Computed values

dinickel silicide (Ni<sub>2</sub>Si) (Pnma), solute V atoms, chemical-potential range limited by precipitation of the pure elements or by vacancies forming spontaneously, without other compounds as competing phases / PBEsol on r2SCAN geometries (remark: the same calculation in r2SCAN missed its lab check) / equilibrium activation energy of diffusion by Ni vacancies, from its most stable site (Ni-rich): 3.64 eV / equilibrium activation energy of diffusion by Ni vacancies, from its most stable site (Si-rich): 1.76 eV